Calculated properties

## Rh3PtH (space group Pm-3m)
r2SCAN results
remark: the magnetic order is undecided
site magnetic moment (max.): 0.51 Bohr magnetons
spontaneous magnetization: 0.42 T
spin polarization ratio at the Fermi energy (absolute value): 30 %
energetic preference for ferromagnetism over the lowest-lying alternative ordering: 0.0 meV per magnetic atom